DFT results

* CaF2 [Fm-3m], O on F's site next to interstitial F, charge 0, C3v symmetry: HSE06 at r2SCAN's lattice (remark: the ground state's spin is unsure; the defect has a further local mode, which wasn't calculated) length of the defect's O-F bond 1.449 Å